First-principles data

HSE06 hybrid DFT predicts that zinc substituting for magnesium in rutile MgF₂ (space group P4₂/mnm, no. 136) (remark: this charge state isn't settled) has a nearest-neighbour distance d_NN of Zn (neighbour: F), charge -2 of 2.26 Å and an off-center distance of the Zn dopant, charge state -2 of 0.82 Å.

HSE06 hybrid DFT gives Zn on Ca's site in CaF2 (space group Fm-3m) (remark: this charge state isn't settled) a nearest-neighbour distance d_NN of Zn (neighbour: F), charge +1 of 2.03 Å, an off-center distance of the Zn dopant, charge state +1 of 0.36 Å, a nearest-neighbour distance d_NN of Zn (neighbour: F), charge 0 of 2.06 Å, an off-center distance of the Zn dopant, charge state 0 of 0.01 Å, a nearest-neighbour distance d_NN of Zn (neighbour: F), charge -2 of 2.74 Å and an off-center distance of the Zn dopant, charge state -2 of 0.00 Å.